DFT results

The reaction Ru(EtCp)2 → C14H17Ru* + H* (by C-H scission; Ru(EtCp)2 = bis(ethylcyclopentadienyl)ruthenium) at a full inhibitor layer of 1-hexene (bound by BuCHCH2 → C6H11* + ½ H2; 2.7 per nm²) on bare copper(111) (1.48 nm² cell) was studied in optB88-vdW//r²SCAN+rVV10 (remark: not checked against measurements), where its reaction energy before product desorption, relative to the separated reactants equals 0.07 eV.
Within optB88-vdW//r²SCAN+rVV10, the reaction O-H* + Ru(acac)3 → O-Ru(acac)2* + Hacac (Ru(acac)3 = tris(acetylacetonato)ruthenium) on amorphous HfO₂ with 6.7 OH per 100 Å² of surface (2.39 nm² cell) (remark: not checked against measurements; one patch of a glass that a learned potential made) is found to have a reaction energy before product desorption, relative to the separated reactants of -1.06 eV, a reaction energy from the separated reactants to the separated products of -0.49 eV and an energy required to desorb the gaseous product of 0.57 eV.